Calculated properties

Q: What does HSE06 give for a Mg-for-Ga substitution next to a Cd-for-Ga substitution (MgGa–CdGa) in zincblende gallium monophosphide (charge -1, spin 1/2, about Cs symmetry, nucleus: P with 2 Ga at 2.30 to 2.31 Å, 1 Mg at 2.49 Å and 1 Cd at 2.52 Å, with the most spin) (remark: the isotropic part lacks core polarization)?
A: The principal ³¹P hyperfine value (smallest in size) is -64.4 MHz, the principal ³¹P hyperfine value (middle in size) is -67.1 MHz and the principal ³¹P hyperfine value (largest in size) is 326 MHz.